Calculated properties

| Compound | Space group | Theory | Remark | Result | observed |
|---|---|---|---|---|---|
| TlInBr2 | Pmmn | HSE06 | - | calculated least direct gap 2.18 eV | - |
| RbTlH2S2 | I4/m | HSE06 | - | calculated least direct gap 3.03 eV; density 4.09 g/cm³; energy above competing phases 14 meV/atom | - |
| CsNa<sub>2</sub>Au<sub>3</sub>P<sub>2</sub> | R-3m | HSE06 | - | calculated least direct gap 1.02 eV | - |
| Mn<sub>3</sub>As<sub>2</sub> | Pn-3m | HSE06 | - | calculated least direct gap 1.81 eV | - |
| Al2IBr | Cm | r2SCAN+rVV10 | - | calculated least direct gap 0.89 eV | - |
| KNbTe<sub>2</sub> | P-6m2 | HSE06 | - | calculated least direct gap 0.98 eV | - |
| Rb2Hg3Sn2F12 | R-3 | HSE06 | - | calculated least direct gap 3.19 eV | - |
| Na<sub>2</sub>CO<sub>3</sub> | Cc | PBE0 | - | calculated least direct gap 6.82 eV; density 2.53 g/cm³ | Na2CO3 (monoclinic, C2/m): density 2.533 g/cm³ (293 K) |
| Y6TeO12 | R-3 | HSE06 | - | calculated least direct gap 4.91 eV | - |
| RhSeCl | P6<sub>3</sub>mc | HSE06 | - | calculated least direct gap 2.54 eV | - |
| CsLaP4O12 | P21 | HSE06 | - | calculated least direct gap 7.18 eV | - |
| CsI<sub>2</sub>Br | Pnma | HSE06 | - | calculated least direct gap 2.87 eV | - |
| LiScF<sub>4</sub> | I4/mcm | HSE06 | - | calculated least direct gap 8.48 eV | - |
| KCdPS<sub>4</sub> | I-4 | HSE06 | - | calculated least direct gap 3.18 eV | - |
| CsRb<sub>2</sub>LuF<sub>6</sub> | P4<sub>2</sub>/n | r2SCAN | - | calculated least direct gap 5.98 eV | - |
| (H<sub>3</sub>O)GeCl<sub>3</sub> | R3 | HSE06 | - | calculated least direct gap 4.47 eV | - |
| Rb<sub>2</sub>CuTaS<sub>4</sub> | Fddd | HSE06 | - | calculated least direct gap 3.36 eV; density 3.86 g/cm³; energy above competing phases 10 meV/atom | - |
| RuAsP | P2/m | HSE06 | - | calculated least direct gap 1.53 eV | - |
| Na<sub>6</sub>MgCH<sub>4</sub>Cl<sub>8</sub> | F-43m | HSE06 | - | calculated least direct gap 6.40 eV | - |
| GaSiS | R-3m | HSE06 | - | calculated least direct gap 1.85 eV | - |
| NaPb<sub>2</sub>NdS<sub>4</sub> | Cmmm | HSE06 | 4f levels left out | calculated least direct gap 1.47 eV | - |
| CsSrBiCl<sub>6</sub> | P312 | HSE06 | - | calculated least direct gap 5.12 eV | - |
| BaSn<sub>4</sub>O<sub>2</sub>(BO<sub>3</sub>)<sub>2</sub> | C2/c | HSE06 | - | calculated least direct gap 1.85 eV | - |
| CsLiWO<sub>4</sub> | P6<sub>3</sub> | HSE06 | - | calculated least direct gap 6.23 eV; density 4.44 g/cm³ | - |
| MgIn<sub>2</sub>Se<sub>4</sub> | R-3m | r2SCAN+rVV10 | - | calculated least direct gap 0.83 eV | - |
| Sr<sub>2</sub>OBr<sub>2</sub> | Ibam | r2SCAN+rVV10 | - | calculated least direct gap 3.95 eV | - |
| Cs<sub>2</sub>LiYF<sub>6</sub> | Fm-3m | HSE06 | - | calculated least direct gap 9.52 eV; density 4.52 g/cm³; energy above competing phases 46 meV/atom | - |
| BaBr<sub>2</sub>Cl | C2/m | HSE06 | - | calculated least direct gap 3.30 eV | - |
| Cs<sub>2</sub>RbGaF<sub>6</sub> | Fm-3m | HSE06 | - | calculated least direct gap 8.50 eV | - |
| elpasolite-type Cs<sub>2</sub>AgInF<sub>6</sub> | - | HSE06 | - | calculated least direct gap 4.09 eV | - |
| MgCdZnP<sub>2</sub> | P3m1 | HSE06 | - | calculated least direct gap 1.69 eV | - |
| Rb<sub>7</sub>Au<sub>3</sub>W<sub>2</sub>O<sub>8</sub> | P-3m1 | HSE06 | - | calculated least direct gap 2.75 eV | - |